Simulation summary

Calculations on Cu4Mn [I4/m] with r2SCAN yield a mean net atomic charge of Mn from Bader analysis of 0.68 e and a mean net atomic charge of Cu from Bader analysis of -0.17 e.